Task: estimate the HSE result for Si substituting for Al in Ti5Al2C3 (R-3m) (1 in 8).
Answer: substitution energy -0.34 eV

Q: What does PET-OMat-S (machine-learned potential) give for Ta at the Zr position (Ta(Zr)) (site 2 of 3) in trigonal Hf5Zr3C8 (hafnium zirconium carbide) (#156) (1 out of 9)?
A: The substitution energy is 0.18 eV.

Task: estimate the MACE-MPA-0 (machine-learned potential) result for Ru at the Si position (Ru(Si)) in pyrite-type SiN2 (1 out of 16).
Answer: substitution energy 4.17 eV

Task: estimate the optB88-vdW result for Pb at the Nb position (Pb(Nb)) in anti-NiAs-type niobium nitride (1 out of 18) (remark: doubtful: it includes the strain energy of another functional's geometry).
Answer: substitution energy 6.30 eV

Q: What does r²SCAN give for Co at the Ni position (Co(Ni)) (site 2 of 2) in tetragonal TiNi4Al5 intermetallic (#123) (1 out of 16)?
A: The substitution energy is 0.44 eV.

Q: What does AM05 give for Ni at the Sn position (Ni(Sn)) in NaCl-type tin telluride (1 out of 16)?
A: The substitution energy is 1.28 eV.

Task: estimate the GGA-PBEsol result for Ga at the Cu position (Ga(Cu)) in chalcopyrite CuBSe2 (1 out of 8).
Answer: substitution energy 2.34 eV

Task: estimate the r²SCAN result for Sb at the Se position (Sb(Se)) in tetragonal K2Sc2Bi2Se (potassium scandium bismuth selenide) (#139) (1 out of 5).
Answer: substitution energy 2.86 eV

Task: estimate the r²SCAN result for Ti substituting for Ta in TaNb2Ru5 (Pbam) (1 in 4).
Answer: substitution energy -0.49 eV

Task: estimate the PET-OMat-S (machine-learned potential) result for Sb at the Ge position (Sb(Ge)) in tetragonal TiZr2GeO8 (#82) (1 out of 4).
Answer: substitution energy 2.01 eV

Task: estimate the r²SCAN+SOC result for Li at the Ga position (Li(Ga)) in tetragonal SrMgZnGa2 intermetallic (#119) (1 out of 10) (remark: doubtful: it includes the strain energy of another functional's geometry).
Answer: substitution energy 1.12 eV

Q: What does vdW-DF3-opt2 give for Cd at the Ag position (Cd(Ag)) in tetragonal AgCuIn2Te4 (silver copper indium telluride) (#121) (1 out of 4) (remark: doubtful: it includes the strain energy of another functional's geometry)?
A: The substitution energy is -0.15 eV.

Task: estimate the optB88-vdW result for Zn substituting for Mg in MgYRh (Pnma) (1 in 8) (remark: doubtful: it includes the strain energy of another functional's geometry).
Answer: substitution energy -0.54 eV

Q: What does r²SCAN+rVV10 give for Zn at the Ta position (Zn(Ta)) in trigonal Ba3SrTa2O9 (barium strontium tantalum oxide) (#164) (1 out of 4)?
A: The substitution energy is 11.52 eV.

Task: estimate the MACE-MPA-0+D3(BJ) (machine-learned potential) result for N at the O position (N(O)) (2-fold site) in trigonal Al2SrGe2O8 (#147) (1 out of 24).
Answer: substitution energy 4.91 eV

Q: What does SOGGA11 give for Ni at the In position (Ni(In)) in delafossite copper indium oxide (#166) (1 out of 7) (remark: doubtful: it includes the strain energy of another functional's geometry)?
A: The substitution energy is 2.25 eV.

Q: What does r²SCAN+rVV10 give for Hf at the Sc position (Hf(Sc)) in tetragonal Sc2MnPd9 intermetallic (#123) (1 out of 4)?
A: The substitution energy is -0.22 eV.

Task: estimate the GGA-PBEsol result for Ir at the Si position (Ir(Si)) in L12 trinickel silicide (1 out of 8).
Answer: substitution energy 3.10 eV

Q: What does r²SCAN give for Pd substituting for Au in Zr4AuSnC2 (P-6m2) (1 in 4)?
A: The substitution energy is 0.10 eV.

Task: estimate the PET-OMAD-S (machine-learned potential) result for C at the N position (C(N)) (next to 3 Ti and 3 V) in trigonal ZrTiVN3 (zirconium titanium vanadium nitride) (#156) (1 out of 12).
Answer: substitution energy 1.28 eV

Q: What does DFT-LDA give for I substituting for Te in Ga2S2Te (I41md) (1 in 6) (remark: doubtful: it includes the strain energy of another functional's geometry)?
A: The substitution energy is 0.66 eV.

Q: What does AM05 give for Pd at the Mo position (Pd(Mo)) (site 2 of 2) in beta-magnesium molybdate (#12) (1 out of 4) (remark: doubtful: it includes the strain energy of another functional's geometry)?
A: The substitution energy is 10.94 eV.

Task: estimate the mBEEF result for Au at the Ga position (Au(Ga)) in chalcopyrite copper gallium sulfide (#122) (1 out of 8) (remark: doubtful: it includes the strain energy of another functional's geometry).
Answer: substitution energy 2.61 eV

Task: estimate the optB88-vdW result for F substituting for Cl in RbRuCl6 (R-3m) (1 in 24) (remark: doubtful: it includes the strain energy of another functional's geometry).
Answer: substitution energy -1.41 eV

Q: What does GGA-PBEsol give for Be at the Al position (Be(Al)) in orthorhombic AlGa3BAs5 (#44) (1 out of 5)?
A: The substitution energy is 0.60 eV.

Task: estimate the SevenNet-l3i5 (machine-learned potential) result for Cd at the Zn position (Cd(Zn)) in cubic CuZnAs (copper zinc arsenide) (#216) (1 out of 8).
Answer: substitution energy 0.25 eV

Q: What does r²SCAN give for S at the O position (S(O)) (site 3 of 4) in trigonal TiSi3O8 (#143) (1 out of 24)?
A: The substitution energy is 3.29 eV.

Q: What does SG4 give for Cl at the Se position (Cl(Se)) (site 2 of 4) in orthorhombic NbW3Se8 (niobium tungsten selenide) (#25) (1 out of 16) (remark: doubtful: it includes the strain energy of another functional's geometry)?
A: The substitution energy is 0.62 eV.

Task: estimate the PET-OMAD-S (machine-learned potential) result for Sn substituting for P (site 3 of 4) in Ga2AlP2As (P3m1) (1 in 12).
Answer: substitution energy 1.82 eV

Q: What does MS-B86bl give for Ba at the Sr position (Ba(Sr)) (15-fold site) in monoclinic Sr3Cu4Al2 intermetallic (#12) (1 out of 9) (remark: doubtful: it includes the strain energy of another functional's geometry)?
A: The substitution energy is 0.16 eV.

Q: What does r²SCAN+D3(BJ) give for Ag at the Zn position (Ag(Zn)) (site 2 of 2) in orthorhombic MgZn3Te4 (magnesium zinc telluride) (#38) (1 out of 12)?
A: The substitution energy is 1.49 eV.

Q: What does DFT-LDA give for In at the Cd position (In(Cd)) in ilmenite cadmium metastannate (#148) (1 out of 8) (remark: doubtful: it includes the strain energy of another functional's geometry)?
A: The substitution energy is -0.63 eV.